Formula; Symmetry; Case; Functional; Remark; Result
Ag2Al2TeS3; C2; tellurium vacancy, Δμ at the growth limit of lowest defect ΔH_f; r2SCAN with HSE06 band edges; -; "formation energy in the +2 charge state with the Fermi level at the valence band maximum 0.35 eV; formation energy in the +1 charge state with the Fermi level at the valence band maximum 1.98 eV; formation energy in the 0 charge state with the Fermi level at the valence band maximum 2.22 eV; formation energy in the -1 charge state with the Fermi level at the valence band maximum 4.15 eV; formation energy in the -2 charge state with the Fermi level at the valence band maximum 6.45 eV"
MgCdSi2P4; I-4; phosphorus vacancy, Δμ at the growth limit of lowest defect ΔH_f; r2SCAN with HSE06 band edges; -; formation energy in the -3 charge state with the Fermi level at the valence band maximum 9.22 eV
Rb2NaHoF6; I4/m; substitutional barium on the rubidium site, Δμ at the growth limit of lowest defect ΔH_f; r2SCAN with HSE06 band edges; further charges may be stable; "formation energy in the +1 charge state with the Fermi level at the valence band maximum -6.81 eV; formation energy in the 0 charge state with the Fermi level at the valence band maximum 1.08 eV"
C18H15CrNO3; P-1; C vacancy, site 2i at 0.01 0.17 0.91, in equilibrium with the phases into which the crystal would decompose; r2SCAN+rVV10 with HSE06 band edges; -; "formation energy in the 0 charge state with the Fermi level at the valence band maximum 0.82 eV; formation energy in the -1 charge state with the Fermi level at the valence band maximum 4.05 eV; formation energy in the -2 charge state with the Fermi level at the valence band maximum 7.56 eV"
Cu2MgSiSe2S2; Fmm2; S vacancy, in the growth that favours it most; r2SCAN with HSE06 band edges; -; "formation energy in the +2 charge state with the Fermi level at the valence band maximum 1.05 eV; formation energy in the +1 charge state with the Fermi level at the valence band maximum 2.02 eV; formation energy in the 0 charge state with the Fermi level at the valence band maximum 2.29 eV; formation energy in the -1 charge state with the Fermi level at the valence band maximum 4.10 eV; formation energy in the -2 charge state with the Fermi level at the valence band maximum 6.19 eV"
cesium hexafluorobismuthate (CsBiF6); R-3; fluorine vacancy, Δμ at the growth limit of lowest defect ΔH_f; r2SCAN with HSE06 band edges; -; "formation energy in the +1 charge state with the Fermi level at the valence band maximum -1.71 eV; formation energy in the 0 charge state with the Fermi level at the valence band maximum 1.21 eV; formation energy in the -1 charge state with the Fermi level at the valence band maximum 5.71 eV"
RbGe3As3; Pnma; substitutional tin on the arsenic site, 4c site (0.04, 0.25, 0.87), most favorable growth conditions for this defect; r2SCAN+rVV10 with HSE06 band edges; -; "formation energy in the 0 charge state with the Fermi level at the valence band maximum 1.22 eV; formation energy in the -1 charge state with the Fermi level at the valence band maximum 1.28 eV"
BaMg2Sb2; P-3m1; native antimony interstitial, Δμ at the growth limit of lowest defect ΔH_f; r2SCAN+rVV10 with HSE06 band edges; -; "formation energy in the +3 charge state with the Fermi level at the valence band maximum 1.03 eV; formation energy in the +2 charge state with the Fermi level at the valence band maximum 1.23 eV; formation energy in the +1 charge state with the Fermi level at the valence band maximum 1.65 eV; formation energy in the -1 charge state with the Fermi level at the valence band maximum 3.64 eV"
MgCd7Te8; F-43m; Te vacancy, site 16e at 0.62 0.62 0.62, in the growth that favours it most; r2SCAN+rVV10 with HSE06 band edges; further charges may be stable; "formation energy in the +2 charge state with the Fermi level at the valence band maximum 0.10 eV; formation energy in the +1 charge state with the Fermi level at the valence band maximum 1.41 eV; formation energy in the 0 charge state with the Fermi level at the valence band maximum 1.76 eV"
Pb2CuO(PO4)(SO4); P21/m; O vacancy, site 2e at 0.11 0.25 0.58, in equilibrium with the phases into which the crystal would decompose; r2SCAN with HSE06 band edges; further charges may be stable; formation energy in the +2 charge state with the Fermi level at the valence band maximum -1.06 eV
Bi2TeS2; R3m; Eu on Bi's site, site 3a at 0 0 0.21, in the growth that favours it most; r2SCAN+rVV10 with HSE06 band edges; -; "formation energy in the +1 charge state with the Fermi level at the valence band maximum 0.74 eV; formation energy in the 0 charge state with the Fermi level at the valence band maximum 0.40 eV; formation energy in the -1 charge state with the Fermi level at the valence band maximum 1.04 eV; formation energy in the -2 charge state with the Fermi level at the valence band maximum 2.59 eV"
Zn3Te2Se; Cc; selenium vacancy, Δμ at the growth limit of lowest defect ΔH_f; r2SCAN+rVV10 with HSE06 band edges; -; formation energy in the -4 charge state with the Fermi level at the valence band maximum 10.75 eV